| compound | symmetry | case | method | remark | result |
|---|---|---|---|---|---|
| tetragonal SnGe2As4 | P-42m | Ga_Ge, 1-in-8 replacement | WC | doubtful: it includes the strain energy of another functional's geometry | substitution energy -0.03 eV |
| Cu3AsS4 | P-43m | V substituting for As, 1 in 4 | GGA-PBEsol | doubtful: the average over energy may be far from the value at the Fermi level itself, and can even change the other way | DOS near E_F (about ±0.4 eV) 0.401 states/eV per atom |
| monoclinic Sb6Se6TeS2 | Cm | - | HSE06+D3 | - | atomic volume 27.5 Å3/atom |
| rhombohedral Li2PbGeCl6 | R3 | - | vdW-DF3-opt2 | - | formation energy from the elements -1.49 eV atom⁻¹ |
| orthorhombic YCuMnTe3 | Cmcm | Ga_Mn, 1-in-6 replacement | LDA | - | DOS near E_F (about ±0.4 eV) 0.253 states/eV per atom; electron spin polarization in an energy window around E_F 34.31 %; total spin moment per cell 23.88 μB; largest atomic spin magnetic moment 4.469 μB |
| rhombohedral NbV3Te8 | R-3m | - | rVV10 | - | formation energy from the elements -0.26 eV atom⁻¹ |
| C40 NbSi2 | P6222 | (0001) surface, 6.6 Å film | GGA-PBEsol | - | DOS near E_F (about ±0.2 eV) 0.893 states/eV per atom |
| InGa4AlAs5N | P3 | - | PET-MAD-S 1.6 (machine-learned potential) | - | shear sound speed (polycrystalline) 2.837 km s⁻¹; θ_D from elastic constants 339.4 K |
| monoclinic IrGe2 | C2/m | Ir_Ge^0 (5-fold site), Ge-rich limit, 36-atom supercell | r²SCAN | - | defect formation enthalpy ΔH_f 2.15 eV |
| orthorhombic Co4Ni3 | Immm | - | PET-OMat-S (machine-learned potential) | - | formation energy from the elements 0.00 eV atom⁻¹ |
| tetragonal ordered IrIn0.2Al0.8 (110) surface | P4/mmm | 8.4-Å-thick slab | optPBE-vdW | - | DOS near E_F (about ±0.2 eV) 0.461 states/eV per atom |
| rhombohedral Rh4NiSi2 | R-3m | V_Rh^0 (5-fold site), relative to the pure elements, supercell of 28 atoms | LDA | doubtful: it includes the strain energy of another functional's geometry | defect formation enthalpy ΔH_f 0.85 eV |
| Ba2Pd4Sn3Bi | C222 | Ga substituting for Sn (5-fold site), 1 in 9 | GGA-PBEsol | - | substitution energy 0.12 eV |
| Rh3Pt7 | - | (100) film, t_film ≈ 14 Å, surface ∥ parent {110}_cubic | GGA-PBEsol | - | lattice parameter a 3.879 angstrom; b 5.480 angstrom; ⟨d_NN⟩ 2.668 angstrom; thickness between the outermost atoms 12.08 angstrom |
| monoclinic ScCu5Ga7 | C2 | C_i^0, relative to the pure elements, supercell of 26 atoms | PET-OMat-S (machine-learned potential) | - | defect formation enthalpy ΔH_f 2.71 eV |
| orthorhombic ordered Hf0.75Ti0.25O2 | Immm | - | r2SCAN+D3(BJ) | - | TiO2–HfO2 mixing energy (P42/mnm endmembers as reference) 20.68 meV/atom |
| Sn4SbP2 | R-3m | In substituting for Sn (6-fold site), 1 in 16 | TASK | doubtful | DOS near E_F (about ±0.4 eV) 0.303 states/eV per atom |
| Sc2MnRh3 | Cmmm | (100) surface, 6.5 Å film | HSEsol | - | vacuum work function 4.18 eV |
| pyrite-type lead dioxide (001) surface | - | 10.8-Å-thick slab | PBEsol+D3(BJ) | doubtful: it includes the strain energy of another functional's geometry | surface energy γ 1.42 J/m² |
| trigonal Hf6FeTe2 | P31m | P_Te, 1-in-6 replacement | r²SCAN | - | substitution energy -1.39 eV |
| monoclinic GaAl4P2Sb3 (010) surface | Cm | 8.3-Å-thick slab | r2SCAN+rVV10 | - | calculated lowest direct bandgap 1.377 eV |
| AgPbAsS3 | P21/c | (001) surface, 7.3 Å film | r²SCAN | - | surface energy γ 0.27 J/m² |
| famatinite (Cu3SbS4) | - | Zr_Sb, 1-in-4 replacement | SCAN+rVV10 | - | DOS near E_F (about ±0.4 eV) 0.382 states/eV per atom |
| Ti6RuFe | I4/mmm | (100) surface, 6.3 Å film | GGA-PBEsol | - | surface energy γ 2.12 J/m² |
| Si4Ge3Sn | C2 | Sb substituting for Sn, 1 in 6 | r2SCAN+SOC | doubtful | substitution energy 0.43 eV |
| hexagonal Al5Si (10-10) surface | P-62m | 12.7-Å-thick slab | r²SCAN | - | surface energy γ 1.04 J/m² |
| Ca2Mg4Zn | - | (0001) film, about 15 Å thick, orientation given in the ordered crystal's axes, with silver in place of the outermost magnesium | GGA-PBEsol | - | ⟨d_NN⟩ 2.948 angstrom; thickness between the outermost atoms 12.46 angstrom; first-neighbor distance from a substitutional site to the film's host atoms 3.028 angstrom |
| monoclinic RbCrSnSe4 | Pm | V_Se^0 (site 3 of 4), supercell of 28 atoms | HISS | - | calculated largest spacing between adjacent energy levels near the Fermi level 0.484 eV; calculated HOMO-LUMO energy gap ΔE_HL 0.484 eV; total spin moment per cell 12 μB; largest atomic spin magnetic moment 3.311 μB |
| trigonal SrSn2Se3 | P-3m1 | Sr_i^0, relative to the pure elements, supercell of 24 atoms | r²SCAN | - | defect formation enthalpy ΔH_f -1.18 eV |
| monoclinic NbWMo2Te8 | Pm | - | rVV10 | - | DOS near E_F (about ±0.4 eV) 0.399 states/eV per atom |
| Ir8Pt | I4/mmm | (101) surface, 3.5 Å film | HSE | - | DOS near E_F (about ±0.2 eV) 0.619 states/eV per atom |
| monoclinic BaCa2La3Ge3Sn3 | C2 | - | vdW-DF3-opt2 | - | DOS near E_F (about ±0.4 eV) 0.673 states/eV per atom |